First-principles data

* β-Si3N4 (space group P63/m), Mn on Si's site, charge -2, spin 5/2, about Cs symmetry, nucleus: Si with 4 N at 1.65 to 1.76 Å, 3.13 Å from the atom with the most spin, mean of 2 alike: PBEsol on HSE06 geometries (remark: the isotropic part lacks core polarization) Si-29 contact hyperfine constant -4.86 MHz, anisotropic ²⁹Si hyperfine constant b (A∥ = a + 2b) -0.46 MHz
* diamond cubic silicon, Sn_{Si}-V_{Si} pair, charge +1, spin 1/2, about C2h symmetry, nucleus: Si with 3 Si at 2.35 to 2.39 Å and 1 Sn at 2.87 Å, with the most spin, mean of 2 alike: HSE06 (remark: sensitive to the k-mesh; the isotropic part lacks core polarization) Si-29 contact hyperfine constant -151 MHz, anisotropic ²⁹Si hyperfine constant b (A∥ = a + 2b) -23.6 MHz
* Si2N2O (space group Cmc21), N on O's site, charge +1, spin 1, about Cs symmetry, nucleus: Si with 1 O at 1.62 Å and 3 N at 1.71 to 1.74 Å, 3.57 Å from the atom with the most spin, mean of 2 alike: DD-PBE0 on HSE06 geometries (remark: HSE06, which gave the structure, may spread the hole too far; the isotropic part lacks core polarization) Si-29 contact hyperfine constant 1.66 MHz, anisotropic ²⁹Si hyperfine constant b (A∥ = a + 2b) -0.27 MHz
* 4H-silicon carbide, W_{Si} center, 4H polytype, charge -1, spin 3/2, on the hexagonal site of Si, about C3v symmetry, nucleus: Si with 4 C at 1.85 to 1.90 Å, 3.05 Å from the atom with the most spin, mean of 3 alike: PBEsol on HSE06 geometries (remark: a mean over unlike nuclei or directions; the isotropic part lacks core polarization) Si-29 contact hyperfine constant -25.4 MHz, anisotropic ²⁹Si hyperfine constant b (A∥ = a + 2b) 0.63 MHz
* zinc-blende SiGe, B_{Ge}-V_{Si} pair, an ordered alloy, charge -1, spin 1, about C3v symmetry, nucleus: Si with 4 Ge at 2.40 to 2.41 Å, 6.17 Å from the atom with the most spin, mean of 3 alike: r2SCAN on HSE06 geometries (remark: the ground state is unsure; the isotropic part lacks core polarization) Si-29 contact hyperfine constant -5.60 MHz, anisotropic ²⁹Si hyperfine constant b (A∥ = a + 2b) -0.69 MHz
* α-quartz SiO2 (space group P3221), F on O's site next to a vacancy of O, charge 0, spin 1/2, about C1 symmetry, nucleus: Si with 3 O at 1.62 to 1.63 Å and 1 Si at 2.40 Å, 2.4 Å from the atom with the most spin: r2SCAN on HSE06 geometries (remark: the isotropic part lacks core polarization) Si-29 contact hyperfine constant -243 MHz, anisotropic ²⁹Si hyperfine constant b (A∥ = a + 2b) -12.1 MHz